First-principles data

Calculations on rhombohedral Co₃PtGeSi₃ (No. 146) with MACE-MPA-0 (machine-learned potential) yield an average volume per atom of 12.1 Å³/atom.